## surface-hydroxylated (0001) α-Al2O3 (areal density of bridging OH = 15.3 nm⁻²), C atom (bonded to 3 H and O; one of 4 alike) of intact adsorbed Hf(OMe)4, coverage 0.73 × 10¹⁴ cm⁻²
r2SCAN ΔSCF on r2SCAN+rVV10 geometries results
remark: its lab check passed, but had no case like this
EB(C 1s) (adsorbate-free surface E_vac = 0, calibrated to one experimental line): 289.92 eV

## free pair of neutral gallium and rhodium atoms, lowest electronic state found, unrestricted calculation
scalar-relativistic Hartree-Fock results
remark: unlike r2SCAN's
Nα − Nβ at R = 1.8 Å: 2
Nα − Nβ at R = 2 Å: 2

## titanium replacing one host atom in the outermost plane of the rhodium (110) surface
rev-vdW-DF2 results
h_Ti above the clean-surface top atomic plane: -0.03 angstrom
off-site displacement of Ti: 0.03 angstrom
r(Ti–nearest Rh): 2.52 angstrom
Bader charge on Ti: 1.29 e
largest shift in a host atom's position: 0.05 angstrom

## Mo(C6H6)2 on O-precovered Mo(110) (11.4 O/nm²), slab area 1.75 × 10⁻¹⁴ cm² per cell
optB88-vdW//rev-vdW-DF2 results
remark: the same calculation in rev-vdW-DF2 missed its lab check on clean surfaces; includes a transfer of charge that depends on the cell, and is probably overstated; the layer has a lower arrangement that the search missed
adsorbate binding energy (negative = attractive): -2.08 eV

## bare Co(0001), surface Co atom (bonded to H and 9 Co, and to Si of the adsorbate; 0.1 Å above the adsorbate-free surface's top heavy atom) beside reacted SiHCl3 (split into Cl2Si (on Co), H (on Co) and Cl (on Co)), coverage 1.19 per nm²
PBEsol ΔSCF on r2SCAN+rVV10 geometries results
remark: its lab check passed, but had no case like this; other products may be lower; about the mean of a spin-split line
Co 2p3/2 BE shift from the substrate signal: -0.08 eV

## Si, As(Si)–Pt(Si), charge 0, spin 1/2, about Cs symmetry, nucleus: Si with 4 Si at 2.35 to 2.36 Å, 5.95 Å from the atom with the most spin, mean of 2 alike
r2SCAN on HSE06 geometries results
remark: the isotropic part lacks core polarization
isotropic part of the ²⁹Si hyperfine tensor: -35.9 MHz
²⁹Si anisotropic HFCC A_aniso (A∥ = A_iso + 2A_aniso): -4.48 MHz

## Σ3 (112)[1-10] symmetric tilt grain boundary of CsCl-structured NiAl with substitutional Co on Al sites, 2.49 solute atoms/nm²
LDA + Landauer transport results
remark: the same calculation in r2SCAN missed its lab check on pure metals' clean boundaries; the functionals differ widely on the added resistance; what a magnetic solute adds depends strongly on the functional; may not be converged
change in specific resistance relative to the clean grain boundary: 0.181 fΩ m²
area-specific resistance: 0.454 fΩ m²
mean electron reflection probability: 32.3 %
G/A (Landauer): 0.7115 ×10¹⁵ S/m²

## chlorinated monoclinic HfO2(-111), with 9.2 Cl per nm², reaction Hf* + 4 Cl* + 2 NH3(g) → Hf vacancy + HfCl4(NH3)2(g) at a top Hf atom (originally bonded to 4 O and 3 Cl), 1.31 nm² cell
HSE06-D3(BJ)//r2SCAN+rVV10 results
remark: not checked against measurements; includes the strain of a crowded layer; may include a rearrangement of the surface
ΔE_rxn per atom removed (overall reaction): -0.10 eV

## amorphous multicomponent oxide with In, Ga and Zn cations in a mole ratio of 1:3:6, Zn atom (bonded to 4 O; 2.86 Å from the defect) at an O vacancy holding one H (charge -1; as H on metal; the missing O was bonded to 2 Ga and 1 Zn; nearest metals Ga at 1.8 Å, Zn at 2.0 Å, Ga at 2.4 Å, Zn at 2.5 Å and Zn at 3.1 Å)
DFT-r2SCAN results
remark: such values missed their lab check; a learned potential made the glass; it may ionize in a larger cell; metals trap two of the electrons, and in HSE06 such forms are almost never as stable as charge +1
⁶⁷Zn C_Q: -19.6 MHz
asymmetry parameter η of the electric field gradient tensor: 0.47

## amorphous Si3N4 with 4.3 NH2 and 4.3 NH per 100 Å² of surface, reaction N-H* + Si3H8 → N-SiH(SiH3)2* + H2, lateral cell area 1.16 nm², under 10 Pa of gas
transition-state theory on rev-vdW-DF2//r2SCAN+rVV10 results
remark: this method missed its lab check on sticking probabilities; a higher saddle may lie on the way; a lower path may exist; its edge-sharing tetrahedra may be unusually reactive; one patch of a glass that a learned potential made; the slab has a lower form; with estimated vibrations
log10 of the surface reaction rate constant relative to the adsorbed state, k in s⁻¹, T = 250 °C: -1.0

## 2H-MoS2 (monolayer, free-standing), defect: CH3_S
dielectric-dependent range-separated hybrid r2SCAN results
remark: the same atoms are lower as another defect; such values missed their lab check
(0/+1) defect level above the top of the valence band: 1.43 eV
donor ionization energy (0/+1): 1.33 eV
absolute (+1/0) transition level (vacuum level = 0): -5.23 eV
acceptor ionization energy (-1/0): 2.37 eV
(-1/0) defect level below the bottom of the conduction band: 0.39 eV
absolute (0/-1) transition level (vacuum level = 0): -4.29 eV

## hydroxylated rutile SnO2(110) with 4.7 terminal OH and 4.7 bridging OH per nm², reaction O-H* + SnCl4 → O-SnCl3* + HCl (first ligand exchange), slab model with a 1.29 nm² lateral cell
RPBE//r2SCAN+rVV10 results
remark: r2SCAN+rVV10 missed its lab check on barriers; a higher saddle may lie on the way; no saddle was found; sensitive to the slab's thickness
energy barrier measured from the adsorbed state: 0.40 eV
energetic span δE, max(Ej − Ei) with state j after state i, desorption included: 0.94 eV